Calculated properties

We ran ωB97X-D3(BJ) on the gas-phase oxidative-addition pathway from CuI + CH3OH to CuH(CH3O)I (remark: a species has a lower, rearranged form; a species is a high-lying triplet, not what would really form) and found that its reaction entropy at 298 K and 1 bar is -101.1 J/(mol K) and its zero-point contribution to the reaction enthalpy is -17.9 kJ/mol.
We ran ωB97X-D3(BJ) on the gas-phase oxygen transfer Ir(acac)(cod) + N2O → IrO(acac)(cod) + N2 (acac: acetylacetonate, cod: 1,5-cyclooctadiene) and found that its reaction entropy at 298 K and 1 bar is 31.8 J/(mol K) and its zero-point contribution to the reaction enthalpy is -9.2 kJ/mol.